* Ta3MoW4B4 (Amm2): r²SCAN+SOC electronic density of states near the Fermi level (within about 0.4 eV) 0.360 states/eV per atom
* ordered ScSe0.25S0.75 (Cmmm), bromine-on-sulfur substitution (BrS) (site 1 of 2), 1 out of 12: HSE12s electronic density of states near the Fermi level (within about 0.4 eV) 0.406 states/eV per atom
* ordered Hf0.5Ti4.5Ge3 (P312): DFT-HSE06 electronic density of states near the Fermi level (within about 0.4 eV) 0.440 states/eV per atom
* Ti3Mn3SiAs2 (P-62m), phosphorus-on-arsenic substitution (PAs), 1 out of 6: DFT-PBEsol (remark: doubtful: the cells may be in different spin or electronic states, so their differences needn't come from the stated change) electronic density of states near the Fermi level (within about 0.4 eV) 0.631 states/eV per atom, spin polarization near the Fermi level -0.17 %, net spin magnetisation per cell 2.465 μ_B, largest single-site spin moment (m_max) 0.454 μ_B
* Ba2CuGa7 (C222), Sn substituting for Ga (site 1 of 5), 1 in 21: OFR2 electronic density of states near the Fermi level (within about 0.4 eV) 0.344 states/eV per atom
* TiCr2 (Fd-3m), tantalum-on-titanium substitution (TaTi), 1 out of 8: AM05 electronic density of states near the Fermi level (within about 0.4 eV) 0.641 states/eV per atom
* FeIr7 (I4/mmm): DFT-PBEsol electronic density of states near the Fermi level (within about 0.4 eV) 0.956 states/eV per atom, largest single-site spin moment (m_max) 2.657 μ_B
* Hf3ZrIn3 (P63/m): r²SCAN+SOC electronic density of states near the Fermi level (within about 0.4 eV) 0.650 states/eV per atom
* TiAu (P4/mmm), neutral gold-on-titanium antisite defect (AuTi), cell size N_atoms = 32: DFT-PBEsol electronic density of states near the Fermi level (within about 0.4 eV) 1.169 states/eV per atom
* K2MgCoH6 (P-3): DFT-PBEsol electronic density of states near the Fermi level (within about 0.4 eV) 0.274 states/eV per atom
* Nb2Ru7Al5 (P2/m), neutral niobium-on-aluminum antisite defect (NbAl) (next to 6 Al and 8 Ru), cell size N_atoms = 28: SCAN (remark: doubtful: the average over energy may be far from the value at the Fermi level itself, and can even change the other way) electronic density of states near the Fermi level (within about 0.4 eV) 0.384 states/eV per atom
* Heusler Co2FeSi, zirconium-on-cobalt substitution (ZrCo), 1 out of 16: OFR2 electronic density of states near the Fermi level (within about 0.4 eV) 0.776 states/eV per atom, spin polarization near the Fermi level -50.15 %, net spin magnetisation per cell 41.73 μ_B, largest single-site spin moment (m_max) 2.920 μ_B